Simulation summary

YAG (Y3Al5O12) (Ia-3d), interstitial potassium atom (K_i), under the most favourable growth conditions for the dopant, Δμ_K = 0 eV relative to the elemental phase by r2SCAN with HSE06 band edges (remark: a lower state may be missing; not checked against measurements) → formation energy with Fermi level at valence band top (charge +1) 2.25 eV, formation energy with Fermi level at valence band top (charge -1) 15.20 eV, formation energy with Fermi level in mid gap 5.38 eV
As2Se3 (C2/m), interstitial hydrogen atom (H_i), under the most favourable growth conditions for the dopant, Δμ_H = -0.71 eV relative to the elemental phase by r2SCAN+rVV10 with HSE06 band edges (remark: a lower state may be missing; not checked against measurements) → formation energy with Fermi level at valence band top (charge 0) 1.62 eV
ordered In0.5Al0.5P (P-4m2), tin replacing phosphorus (SnP), at the chemical-potential limit giving the lowest formation energy, Δμ(Sn) = 0 eV, Δμ(P) = -0.76 eV (elemental references) by r2SCAN with HSE06 band edges (remark: the defect may not keep this charge in a larger cell; an unsure finite-size correction; not checked against measurements) → formation energy with Fermi level at valence band top (charge +3) 1.78 eV
ordered ZnSe0.25S0.75 (P-43m), manganese replacing zinc (MnZn), ordered alloy, at the chemical-potential limit that minimizes the defect formation energy, μ_Mn = -2.07 eV and μ_Zn = -1.65 eV referenced to the elements by r2SCAN with HSE06 band edges (remark: not converged with the cell's size; not checked against measurements) → formation energy with Fermi level at valence band top (charge +1) 0.03 eV
ordered AlSb0.125As0.875 (F-43m), interstitial tantalum atom (Ta_i), ordered alloy, at the chemical-potential limit that minimizes the defect formation energy, μ_Ta = -0.38 eV referenced to the element by r2SCAN with HSE06 band edges (remark: a lower state may be missing; an unsure finite-size correction; not checked against measurements) → formation energy with Fermi level at valence band top (charge +4) 2.76 eV, formation energy with Fermi level at valence band top (charge +3) 2.15 eV
lead zirconate titanate 50/50 (R3m), erbium atom occupying a lead lattice site, site 3a, first shell 9 × O at 2.77 Å on average, in the dopant's best-case growth limit, with Er at -6 eV and Pb at 0 eV versus their elemental reference phases by r2SCAN with HSE06 band edges + a polaron self-interaction correction (remark: the guest's 4f shell is frozen; not checked against measurements) → formation energy with Fermi level at valence band top (charge 0) 2.07 eV
zinc-blende CdS, interstitial silver atom (Ag_i), under the most favourable growth conditions for the dopant, Δμ_Ag = 0 eV relative to the elemental phase by r2SCAN with HSE06 band edges (remark: a lower state may be missing; not checked against measurements) → formation energy with Fermi level at valence band top (charge +1) -0.35 eV, formation energy with Fermi level in mid gap 0.70 eV
sellaite (MgF2), interstitial ruthenium atom (Ru_i), under the most favourable growth conditions for the dopant, Δμ_Ru = 0 eV relative to the elemental phase by r2SCAN with HSE06 band edges (remark: a lower state may be missing; not checked against measurements) → formation energy with Fermi level at valence band top (charge +1) 1.96 eV, formation energy with Fermi level at valence band top (charge 0) 8.70 eV, formation energy with Fermi level at valence band top (charge -1) 16.98 eV, formation energy with Fermi level at valence band top (charge -2) 25.82 eV
ordered Ga0.75Al0.25P (P-43m), lanthanum replacing aluminum (LaAl), ordered alloy, at the chemical-potential limit that minimizes the defect formation energy, μ_La = -2.62 eV and μ_Al = -0.49 eV referenced to the elements by r2SCAN with HSE06 band edges (remark: not converged with the cell's size; the defect may not keep this charge in a larger cell; not checked against measurements) → formation energy with Fermi level at valence band top (charge -1) 5.75 eV, formation energy with Fermi level at valence band top (charge -2) 8.56 eV
In3AlAs4 (P-43m), Ca on In's site, an ordered alloy, in the growth that favours it most, with chemical potentials relative to the elements of -2.58 eV for Ca and -0.67 eV for In by r2SCAN+rVV10 with HSE06 band edges (remark: not checked against measurements) → formation energy with Fermi level at valence band top (charge 0) 2.04 eV, formation energy with Fermi level at valence band top (charge -1) 2.17 eV, formation energy with Fermi level in mid gap 1.65 eV
3R-InSe, interstitial platinum atom (Pt_i), under the most favourable growth conditions for the dopant, Δμ_Pt = -0.62 eV relative to the elemental phase by r2SCAN+rVV10 with HSE06 band edges (remark: a lower state may be missing; not checked against measurements) → formation energy with Fermi level at valence band top (charge +1) 1.10 eV, formation energy with Fermi level at valence band top (charge 0) 1.10 eV, formation energy with Fermi level at valence band top (charge -1) 2.49 eV, formation energy with Fermi level in mid gap 1.10 eV
ordered Ga0.125Al0.875N (Cm), palladium replacing gallium (PdGa), ordered alloy, at the chemical-potential limit that minimizes the defect formation energy, μ_Pd = -1.05 eV and μ_Ga = -0.27 eV referenced to the elements by r2SCAN with HSE06 band edges (remark: the defect may not keep this charge in a larger cell; an unsure finite-size correction; not checked against measurements) → formation energy with Fermi level at valence band top (charge +3) 4.62 eV
rhombohedral AlF3, interstitial manganese atom (Mn_i), using elemental reference phases for the atomic chemical potentials by hybrid DFT (HSE06) (remark: a lower state may be missing; the guest may have taken a host atom's site; a hybrid suits this metal reservoir poorly; not checked against measurements) → formation energy with Fermi level at valence band top (charge +4) -11.15 eV, formation energy with Fermi level at valence band top (charge +3) -11.03 eV, formation energy with Fermi level at valence band top (charge -1) 14.80 eV
ordered Mg0.5Zn0.5O (Pmc2_1), interstitial cobalt atom (Co_i), ordered alloy, at the chemical-potential limit that minimizes the defect formation energy, μ_Co = 0 eV referenced to the element by r2SCAN with HSE06 band edges (remark: a lower state may be missing; not checked against measurements) → formation energy with Fermi level at valence band top (charge +1) 0.58 eV, formation energy with Fermi level at valence band top (charge 0) 4.32 eV
cubic Sc2O3 (Ia-3), palladium replacing scandium (PdSc), Wyckoff 8a site with 6 O neighbours, mean distance 2.12 Å, under the most favourable growth conditions, Δμ_Pd = -0.08 eV and Δμ_Sc = -8.01 eV relative to the elemental phases by r2SCAN with HSE06 band edges (remark: the defect may not keep this charge in a larger cell; not checked against measurements) → formation energy with Fermi level at valence band top (charge +3) -0.76 eV, formation energy with Fermi level at valence band top (charge +2) -1.19 eV
Al7BN8 (Cm), interstitial zinc atom (Zn_i), ordered alloy, at the chemical-potential limit that minimizes the defect formation energy, μ_Zn = 0 eV referenced to the element by r2SCAN with HSE06 band edges (remark: a lower state may be missing; the guest may have taken a host atom's site; not checked against measurements) → formation energy with Fermi level at valence band top (charge 0) 4.39 eV
2H-MoTe2 (P63/mmc), Ga on Mo's site, in the growth that favours it most, with chemical potentials relative to the elements of -0.88 eV for Ga and -0.82 eV for Mo by r2SCAN+rVV10 with HSE06 band edges (remark: not converged with the cell's size; not checked against measurements) → formation energy with Fermi level at valence band top (charge +1) 2.44 eV
stibnite Sb2S3, interstitial tantalum atom (Ta_i), under the most favourable growth conditions for the dopant, Δμ_Ta = -2.56 eV relative to the elemental phase by r2SCAN+rVV10 with HSE06 band edges (remark: a lower state may be missing; an unsure finite-size correction; not checked against measurements) → formation energy with Fermi level at valence band top (charge +5) -2.55 eV, formation energy with Fermi level in mid gap 2.02 eV
ordered GeSe0.25S0.75 (P-1), oxygen replacing sulfur (OS), ordered alloy, 3-fold Ge-coordinated 2i site, mean neighbor distance 2.43 Å, growth limit where the defect forms most readily, μ − μ(element) = -2.85 eV for O and -0.6 eV for S by r2SCAN+rVV10 with HSE06 band edges (remark: not checked against measurements) → formation energy with Fermi level at valence band top (charge 0) 1.01 eV, formation energy with Fermi level at valence band top (charge -1) 2.55 eV, formation energy with Fermi level at valence band top (charge -2) 3.92 eV, formation energy with Fermi level in mid gap 1.01 eV
zinc-blende CdTe (F-43m), Gd on Cd's site, in the growth that favours it most, with chemical potentials relative to the elements of -2.64 eV for Gd and 0 eV for Cd by r2SCAN+rVV10 with HSE06 band edges + a hydrogenic model with r2SCAN's band mass (remark: the guest's 4f shell is frozen; not checked against measurements) → formation energy with Fermi level at valence band top (charge 0) 1.58 eV
Bi3SbTe6 (R-3m), interstitial lithium atom (Li_i), ordered alloy, at the chemical-potential limit that minimizes the defect formation energy, μ_Li = -1.66 eV referenced to the element by r2SCAN+rVV10 with HSE06 band edges (remark: a lower state may be missing; not checked against measurements) → formation energy with Fermi level at valence band top (charge +1) -0.04 eV, formation energy with Fermi level in mid gap 0.31 eV
monoclinic HfO2 (P21/c), Re on Hf's site, with the pure elements as reservoirs by hybrid DFT (HSE06) (remark: a hybrid suits this metal reservoir poorly; not checked against measurements) → formation energy with Fermi level at valence band top (charge -4) 27.48 eV
zinc-blende AlAs (F-43m), interstitial P, in the growth that favours it most, with chemical potentials relative to the elements of -0.24 eV for P by r2SCAN with HSE06 band edges (remark: a lower state may be missing; the guest may have taken a host atom's site; an unsure finite-size correction; not checked against measurements) → formation energy with Fermi level at valence band top (charge +3) 2.39 eV
cubic SrTiO3 (Pm-3m), interstitial K, in the growth that favours it most, with chemical potentials relative to the elements of 0 eV for K by r2SCAN with HSE06 band edges + a hydrogenic model with r2SCAN's band mass (remark: a lower state may be missing; not checked against measurements) → formation energy with Fermi level at valence band top (charge 0) 6.00 eV
rutile GeO2, silicon replacing oxygen (SiO), using elemental reference phases for the atomic chemical potentials by hybrid DFT (HSE06) (remark: an unsure finite-size correction; not checked against measurements) → formation energy with Fermi level at valence band top (charge +6) -7.21 eV
ordered Ga0.25Al0.75P (P-43m), calcium replacing aluminum (CaAl), ordered alloy, at the chemical-potential limit that minimizes the defect formation energy, μ_Ca = -2.4 eV and μ_Al = -1.25 eV referenced to the elements by r2SCAN with HSE06 band edges (remark: not converged with the cell's size; not checked against measurements) → formation energy with Fermi level at valence band top (charge -1) 3.49 eV, formation energy with Fermi level in mid gap 2.33 eV
ordered Hf0.5Zr0.5O2 (P-1), rhenium replacing zirconium (ReZr), ordered alloy, at the chemical-potential limit that minimizes the defect formation energy, μ_Re = 0 eV and μ_Zr = -6.31 eV referenced to the elements by r2SCAN with HSE06 band edges (remark: not checked against measurements) → formation energy with Fermi level at valence band top (charge -3) 15.25 eV, formation energy with Fermi level in mid gap 1.09 eV
luzonite-type Ga0.75Al0.25As, magnesium replacing gallium (MgGa), ordered alloy, at the chemical-potential limit that minimizes the defect formation energy, μ_Mg = -1.28 eV and μ_Ga = -0.85 eV referenced to the elements by r2SCAN with HSE06 band edges + a hydrogenic model with r2SCAN's band mass (remark: not checked against measurements) → formation energy with Fermi level at valence band top (charge 0) 1.13 eV
rhombohedral YOF (R-3m), Se on F's site, with the pure elements as reservoirs by hybrid DFT (HSE06) (remark: an unsure finite-size correction; not checked against measurements) → formation energy with Fermi level at valence band top (charge +5) -1.94 eV
HfSiO4 (I4_1/amd), niobium replacing silicon (NbSi), at the chemical-potential limit giving the lowest formation energy, Δμ(Nb) = -1.35 eV, Δμ(Si) = -2.27 eV (elemental references) by r2SCAN with HSE06 band edges (remark: an unsure finite-size correction; not converged with the cell's size; not checked against measurements) → formation energy with Fermi level at valence band top (charge -5) 34.77 eV
rhombohedral BaTiO3 (R3m), interstitial lithium atom (Li_i), under the most favourable growth conditions for the dopant, Δμ_Li = -0.41 eV relative to the elemental phase by r2SCAN with HSE06 band edges (remark: a lower state may be missing; not checked against measurements) → formation energy with Fermi level at valence band top (charge +1) -2.14 eV, formation energy with Fermi level in mid gap -0.16 eV
orthorhombic Sb2Se3, strontium replacing antimony (SrSb), 4c site, 6 Se neighbors, mean distance 2.95 Å, chemical potentials giving the lowest formation energy: Δμ(Sr) = -4.87 eV, Δμ(Sb) = -0.71 eV (elemental references) by r2SCAN+rVV10 with HSE06 band edges (remark: not checked against measurements) → formation energy with Fermi level at valence band top (charge +1) 0.39 eV, formation energy with Fermi level at valence band top (charge 0) 0.97 eV, formation energy with Fermi level at valence band top (charge -1) 0.98 eV, formation energy with Fermi level in mid gap 0.27 eV